Computed values

* surface-bound SiCl<sub>2</sub>F on silicon-terminated NiSi<sub>2</sub>(111): optB88-vdW//rev-vdW-DF2 (remark: the same calculation in rev-vdW-DF2 missed its lab check) E<sub>form</sub> using HF, SiH<sub>4</sub>, HCl and H<sub>2</sub> gases as references -3.83 eV
* free-standing HfO<sub>2</sub>(111) (cubic P-43m parent phase, thickness of 5 cation layers), at -1.5% biaxial strain, bare, held to its symmetry: one-shot HSE06 on r²SCAN+rVV10 orbitals and geometries (remark: not checked against measurements; keeps its phase only while its symmetry is held) surface energy per unit area (mean of both faces, relative to the equally strained crystal) 1.0 J m-2, excess energy over the strain-free bulk monoclinic polymorph (P21/c) 462.2 meV per cation
* Al-for-Ti substitution at the (100) 180° domain wall of tetragonal PbTiO<sub>3</sub>, epitaxially strained to SrTiO<sub>3</sub> (a and b fixed), charge state q = -1, defect at fractional coordinates (0.5, 0.5, 0.5) of the non-polar parent cell, one defect per 65 Å² of wall, planar wall motion: HSE06 on r²SCAN+rVV10 geometries (remark: not checked against measurements; may not be converged with the cell's length) domain-wall motion barrier without the defect, for the same wall area 0.402 eV
* Cu adatom at a close-packed step on Cu(100) with Zn at alternate step-edge sites: transition-state theory on PBEsol with r²SCAN+rVV10's prefactor (remark: the same calculation in r2SCAN+rVV10 missed its lab check on barriers; the added element's arrangement is assumed) single-path rate of adatom descent at the step via the hopping mechanism at 25 °C 0.0059 s⁻¹, single-path rate of adatom descent at the step via the hopping mechanism at 100 °C 5.6 s⁻¹, single-path rate of adatom descent at the step via the hopping mechanism at 250 °C 14000 s⁻¹, single-path rate of adatom descent at the step via the hopping mechanism at 400 °C 1.1e+06 s⁻¹
* gaseous BF3(PMe3), name: trifluoro(trimethylphosphine)boron: B2GP-PLYP-D3(BJ)//ωB97X-D3(BJ) (remark: not checked against measurements) vertical ionization potential 10.24 eV, adiabatic ionisation potential (AIP) for forming the cation as weakly bound fragments 8.22 eV
* Ge, point defect Ti<sub>i</sub>: r²SCAN with HSE06 band edges (remark: a lower state may be missing; a further charge may be stable; this method missed its lab check) q<sub>min</sub> (lowest stable charge state) 0.00 e
* hydroxylated α-Al<sub>2</sub>O<sub>3</sub>(0001) (15.3 bridging OH/nm²), C atom (in C3H8AlO2; bonded to 3 H and C; one of 2 alike) of the adsorbed product of the step O-AlMe(OiPr)* + H2O → O-Al(OH)(OiPr)* + CH4 (earlier: AlMe2(OiPr) monomer binds at O-H and loses Me as CH4), surface concentration Γ = 0.73 nm⁻²: PBEsol ΔSCF on r²SCAN+rVV10 geometries (remark: its lab check passed, but had no case like this; the product may have lower forms) C 1s XPS peak position on a binding-energy scale zeroed at the adsorbate-free surface's vacuum level and calibrated with one measured line 289.02 eV
* SiO2 on Si(001) (model 2), Si atom (bonded to 1 O at 1.69 Å and 3 Si at 2.35 to 2.45 Å; 1.7 Å from the defect's centre; 2.6 Å into the Si from the interface) at a regular Si-Si bond with added S (charge 0; 1.6 Å into the Si from the interface) in a stack: hybrid DFT (HSE06) (remark: one small model of the interface; the passivant doesn't stay bonded at the defect; the named bond stays whole, and another breaks) ground-state intrinsic atomic orbital charge q<sub>IAO</sub> of Si 0.48 e
* bare (100) face of TiN, bis(ethylcyclopentadienyl)ruthenium adsorbed on a full inhibitor layer of acetic acid (bound by AcOH → C2H3O2* + ½ H2; 5.6 per nm²), less one molecule per cell,, 1.78 nm² supercell: transition-state theory on optB88-vdW//r²SCAN+rVV10 (remark: not checked against measurements; its electronic state is in doubt; with estimated vibrations) activation energy of non-dissociative desorption at 250 °C (Arrhenius) 1.36 eV, log10 of the molecular desorption rate constant in s⁻¹ at 150 °C 2.0, log10 of the molecular desorption rate constant in s⁻¹ at 250 °C 5.1, log10 of the molecular desorption rate constant in s⁻¹ at 350 °C 7.2
* MoF<sub>5</sub>* + SiCl<sub>3</sub>* -> MoF<sub>4</sub>* + SiCl<sub>3</sub>F* on Si-terminated Mo<sub>3</sub>Si (110): rev-vdW-DF2 (remark: this method missed its lab check; further bonds break past the saddle) transition-state energy relative to the separately adsorbed reactants 0.90 eV
* Ag (space group Fm-3m, No. 225), iridium replacing silver at the intrinsic stacking fault on the (111) plane: r²SCAN (VASP) (remark: not checked against measurements) segregation energy at the site closest to the fault plane (negative = bound) 0.043 eV, minimum segregation energy among sites near the fault, negative if attractive 0.000 eV
* interstitial H at the coincidence interface of Si-terminated NiSi2(111) with Si-terminated 3C-SiC(111), most stable interstitial site, one solute atom per 1.13 nm², matched at 9:13 surface cells, rotated by 13.9°, SiC strained by 2.9% and 2.9%: DFT (r2SCAN) (remark: not checked against measurements; an idealized interface, with no sites tried inside the SiC) energy of the segregated solute minus that of the solute at an interstitial site in bulk NiSi<sub>2</sub> -1.31 eV
* La<sub>2</sub>Ir<sub>3</sub>Ge<sub>5</sub> (space group Ibam, No. 72), r²SCAN geometry, c < a < b setting: r²SCAN with spin–orbit coupling average Fermi velocity 3.19 ×10⁵ m/s
* polar orthorhombic (Pca21) HfO2 with Ce on 6.25% of the cation sites, with the dopants filling adjacent cation planes in turn, normal to the polar phase's b axis, stress-free, Hf30Ce2O64 cell: DFT (LDA) (remark: not checked against measurements) bulk modulus (Voigt–Reuss–Hill average) 234 GPa, modulus of rigidity (Hill average) 115 GPa
* a-InGaZnO<sub>4</sub> with a surface OH coverage of 6.9 per nm², tetrakis(dimethylamido)hafnium adsorbed on a full inhibitor layer of (dimethylamino)trimethylsilane (bound by SiMe3(NMe2) + H* → SiC3H9* + C2H7N; 3.4 per nm²), less one molecule per cell,, 1.16 nm² supercell: HSE06-D3(BJ)//r²SCAN+rVV10 (remark: not checked against measurements; one patch of a glass that a learned potential made; the slab has a lower form) adsorption energy for molecular (undissociated) adsorption, negative if favourable -0.88 eV
* otherwise H-saturated Si(001)(2×1) containing rebonded SB steps, reaction PH3(g) → PH2* + H* (dissociative adsorption; PH2 goes to the Si atom and H to the Ge atom) at two neighbouring rebonded atoms at a step's foot (bare Si and bare Ge), 4.73 nm² surface cell: rev-vdW-DF2//r²SCAN+rVV10 (remark: r2SCAN+rVV10 missed its lab check on barriers) E<sub>a</sub> (relative to the adsorbed state) 0.21 eV, ΔE‡ measured from the infinitely separated reactants -1.03 eV, reverse barrier 1.14 eV